Computed values

r²SCAN run on beta-Si3N4 [P63/m], Mg on Si's site next to interstitial H, charge 0, Cs symmetry finished: bond length H-N (at the defect) = 1.030 Å, net spin moment = 1 μB
r²SCAN run on cubic Sc2O3 [Ia-3], N on O's site next to interstitial H, charge 0, C1 symmetry finished: bond length H-N (at the defect) = 1.027 Å, distance H···O (to the nearest acceptor that the defect's H faces) = 1.928 Å, net spin moment = 0 μB
HSE06 at r2SCAN's lattice run on wurtzite GaN, Mn–H defect pair (Mn_Ga–H_i), charge state +1, Cs symmetry finished: bond length H-N (at the defect) = 1.011 Å, distance H···N (to the nearest acceptor that the defect's H faces) = 2.541 Å
r²SCAN run on wurtzite AlN [P63mc], Li on Al's site next to interstitial H, charge 0, Cs but nearly C3v symmetry finished: bond length H-N (at the defect) = 1.014 Å, distance H···N (to the nearest acceptor that the defect's H faces) = 2.528 Å, bond length Li-H (at the defect) = 1.823 Å, net spin moment = 1 μB
RPBE at r2SCAN's lattice run on zinc-blende ZnSe, N–H defect pair (N_Se–H_i), charge state 0, C_3v symmetry finished: bond length H-N (at the defect, 64-site cell, one k-point) = 1.029 Å
r²SCAN run on zinc-blende BN, C–H defect pair (C_B–H_i), charge state +1, C_3v symmetry finished: bond length H-N (at the defect, 96-site cell, one k-point) = 1.044 Å, distance H···N (to the nearest acceptor that the defect's H faces, 96-site cell, one k-point) = 2.031 Å, bond length C-H (at the defect, 96-site cell, one k-point) = 1.249 Å, net spin moment = 1 μB
HSE06 at r2SCAN's lattice run on HfSiO4 [I41/amd], N on O's site next to interstitial H, charge 0, C1 symmetry finished: bond length H-N (at the defect) = 1.024 Å, distance H···O (to the nearest acceptor that the defect's H faces) = 2.12 Å
PBEsol at r2SCAN's lattice run on Si2N2O [Cmc21], Al on Si's site next to interstitial H, charge 0, C1 symmetry finished: bond length H-N (at the defect) = 1.044 Å, distance H···O (to the nearest acceptor that the defect's H faces) = 2.454 Å